* gas-phase proton-transfer reaction ScBr$_3$ + CH$_3$SH → Sc(CH$_3$S)Br$_2$ + HBr: PBE0-D3(BJ)//ωB97X-D3(BJ) (remark: the same calculation in ωB97M-V missed its lab check on transition metals' reaction enthalpies) Δ$_r$H(298 K) 71.5 kJ/mol